Simulation summary

Q: What does r²SCAN with HSE06 band edges give for Sb on Zn's site in MgZn3Se4 (space group P-43m) (an ordered alloy) (remark: such peaks were too low in GaN)?
A: The vertical emission energy for radiative hole capture by the 0 state is 1.20 eV.

Task: estimate the r²SCAN with HSE06 band edges result for silicon at an interstitial site (Si_i) in normal spinel MgAl2O4 (remark: a lower state may be missing; an unsure finite-size correction; such peaks were too low in GaN).
Answer: vertical emission energy for radiative hole capture by the +2 state 1.23 eV

Task: estimate the r²SCAN with HSE06 band edges + a polaron self-interaction correction result for substitutional scandium on the zirconium site (Sc_Zr) in HfZrO4 (space group P-1) (chemically ordered alloy) (remark: a charge may not be stable; such peaks were too low in GaN; this method missed its lab check on levels).
Answer: luminescence peak if a centre of charge 0 captures an electron radiatively 3.47 eV

Q: What does r²SCAN with HSE06 band edges give for substitutional rhenium on the hafnium site (Re_Hf) in zircon-type HfSiO4 (remark: such peaks were too low in GaN)?
A: The luminescence peak if a centre of charge +1 captures an electron radiatively is 2.45 eV.

Q: What does r²SCAN with HSE06 band edges give for substitutional antimony on the aluminum site (Sb_Al) in cubic GaAl3P4 (space group P-43m) (chemically ordered alloy) (remark: such peaks were too low in GaN)?
A: The vertical emission energy for radiative hole capture by the +1 state is 0.96 eV.